{"compound": "amorphous InGaZnO4 of low density (4.75 g/cm³)", "system": "O atom (neighbours Zn at 1.89 Å (which has 3 O), Ga at 1.92 Å (4 O), Ga at 2.13 Å (5 O), In at 2.22 Å (5 O); 1.81 Å from the defect) at an O vacancy (charge +2; the missing O was bonded to 1 In, 1 Ga and 2 Zn; nearest metals Zn at 2.0 Å, Ga at 2.1 Å, Zn at 2.1 Å, In at 2.9 Å and Zn at 3.1 Å)", "method": "LAK with a full core hole on r²SCAN geometries", "remark": "such values missed their lab check; a learned potential made the glass", "shift in the O K-edge absorption threshold with respect to the same atom without the defect [eV]": 0.72, "centre-of-gravity shift of the O K-edge absorption spectrum with respect to the same atom in the defect-free cell [eV]": 0.24}